Simulation summary

C (Fd-3m) | HSE06 | theoretical band gap E<sub>g</sub> 5.30 eV [experiment: band gap = 5.45 eV (diamond, undoped)]
AlB<sub>4</sub>As<sub>5</sub> (R3m, #160) | LDA | electronic DOS in a window of about ±0.2 eV centered on the Fermi energy 0.055 states/eV per atom
BaSr<sub>2</sub>S<sub>3</sub> (P-3m1, #164) | PET-OMat-S (machine-learned potential) | average volume per atom 29.7 Å³/atom
TiSi3C4 (Amm2) | r2SCAN (remark: without LO-TO splitting) | highest Γ-point phonon frequency 828 1/cm
γ-TiCu, +1.5% [100]/[001] shear strain | PBEsol | lowest zone-centre optic mode frequency (negative when imaginary) 181.0 1/cm
Y<sub>2</sub>Ni<sub>2</sub>Te (P-6m2, #187), +2% biaxial (0001) strain at constant perpendicular cell length | HSEsol+SOC | electronic DOS in a window of about ±0.2 eV centered on the Fermi energy 0.625 states/eV per atom | elastic strain energy 8.684 meV per atom | direction-averaged in-plane stress σ<sub>ip</sub> (positive for tension) 3.448 GPa
Nb<sub>2</sub>RuAg (P4/mmm, #123) | PBEsol (remark: without LO-TO splitting) | highest Γ-point phonon frequency 250 1/cm
In<sub>4</sub>Te<sub>3</sub>S (Pm, #6) | PBEsol | VRH shear modulus G 17.41 GPa | Hill-averaged Young's modulus 43.80 GPa | maximum phonon frequency at Γ (simulation cell) 262.3 1/cm | mixing energy relative to InS and InTe in the Pnnm structure 23.85 meV per atom | ν<sub>VRH</sub> 0.258 | polycrystalline longitudinal elastic wave velocity v<sub>l</sub> 2.903 km s⁻¹
Al7NAs6 (R3) | PET-OMat-S (machine-learned potential) | lowest zone-centre optic mode frequency (negative when imaginary) 100.8 1/cm
CdSn2Br6 (C2/m) | r²SCAN+rVV10 | compression modulus 20 GPa
WNi2Au (P4/mmm) | MACE-MPA-0 (machine-learned potential) | elastic constant C<sub>44</sub> 83.79 GPa | ν<sub>VRH</sub> 0.351 | polycrystalline longitudinal elastic wave velocity v<sub>l</sub> 4.414 km s⁻¹ | aggregate shear-wave velocity V<sub>S</sub> 2.116 km s⁻¹ | elastic-constant Debye temperature T<sub>D</sub> 293.1 K
Ti3WAl4 (C2) | LDA | electronic DOS in a window of about ±0.2 eV centered on the Fermi energy 0.848 states/eV per atom